Simulation summary

Formula, Case, Method, Remark, Result
Mo(N(CH3)2) adsorbed on Mo(110) precovered with 10.7 O per nm², 1.12 nm² surface supercell, rev-vdW-DF2, "the layer rearranges into a higher form than its reference, and a lower one may exist; the layer has a lower arrangement that the search missed", shortest Mo(adsorbate)–Mo(surface) bond length 2.46 Å; shortest N–Mo bond length between adsorbate and surface 2.23 Å; Mo–C bond length in the adsorbate 2.47 Å; Mo–H bond length in the adsorbate 2.08 Å; C–H bond length in the adsorbate 1.15 Å; Mo–N bond length in the adsorbate 2.06 Å
Mo(NH2)(HF)F2(ads) on β-Mo2N(001) (Mo/N-term.), -, rev-vdW-DF2, "some starts fell apart, so it may be short-lived", shortest Mo(adsorbate)–Mo(surface) bond length 2.32 Å; shortest F–Mo bond length between adsorbate and surface 2.05 Å; shortest N–Mo bond length between adsorbate and surface 2.14 Å; maximum Mo–F bond distance in the adsorbate 2.38 Å; F–H bond length in the adsorbate 0.96 Å; Mo–N bond length in the adsorbate 2.08 Å